DFT results

According to PBE, the (010) surface of Pd2Ga (Pnma) (8.2 Å film) has a computed band gap of 0.00 eV. According to PBEsol, a Li_i^{×} center in Ge2SiN4 (Cc) (28-atom cell) has a largest shift of a host atom of 0.235 Å.